Computed values

| Formula | Space group | Functional | K0 [GPa] |
|---|---|---|---|
| Al2In3N5 | Imm2 | DFT (PBEsol) | 159 |
| Mg3CdS3Se | Cm, no. 8 | PET-OMAD-S (machine-learned potential) | 54 |